DFT results

Tl2Cd5Te3F6 (I-4m2) by derived from HSE06 and from an estimate of the branch point (r2SCAN+rVV10) -> shifted charge neutrality level (CNL) above the VBM 0.91 eV